## pentatantalum trisilicide (Ta5Si3) [Fmmm], indium replacing tantalum (In_Ta) (11-fold site), 1 in 20
DFT (r2SCAN) results
a-axis length: 9.277 angstrom
lattice parameter b: 9.227 angstrom
unit cell dimension c: 11.92 angstrom
average of the 11 shortest interatomic distances from the doping site: 2.917 angstrom
relative change in mean atomic volume: 0.982 %

## MgCdSSe [Pm], chlorine replacing sulfur (Cl_S) (next to 3 Cd and 1 Mg), 1 in 8
DFT (r2SCAN) results
a-axis length: 5.934 angstrom
lattice parameter b: 4.203 angstrom
unit cell dimension c: 8.400 angstrom
average of the 4 shortest interatomic distances from the doping site: 2.750 angstrom
relative change in mean atomic volume: 1.995 %

## Ti2MoRu [P4/mmm]
DFT (r2SCAN) results
a-axis length: 3.090 angstrom
unit cell dimension c: 6.301 angstrom

## Cs2HfBr5I [I4mm]
DFT (r2SCAN) results
a-axis length: 7.888 angstrom
unit cell dimension c: 11.11 angstrom
ρ: 4.665 g cm⁻³
mean distance to the closest neighbouring atom: 2.931 angstrom
average distance from Br to the nearest atom: 2.607 angstrom